| formula | space group | system | method | remark | chlorine Bader net charge at a total defect charge of +1 [e] | chlorine Bader net charge at a total defect charge of -1 [e] |
|---|---|---|---|---|---|---|
| Mg₃CdTe₄ | P4̄3m | point defect Cl_Te, an ordered alloy | r2SCAN+rVV10 | this charge state isn't settled | -0.94 | -0.97 |
| rhombohedral perovskite LaAlO₃ | - | point defect Clᵢ | r2SCAN meta-GGA | the guest may have taken a host atom's site | -0.83 | -0.83 |